Simulation summary

Compound & Space group & Method & V/N [Å³/atom] \\
\hline
Y₇IrSe₅ & Cmc2₁, No. 36 & r2SCAN+rVV10 & 25 \\
LaRhPdIn & P-3m1, No. 164 & DFT-r2SCAN & 22 \\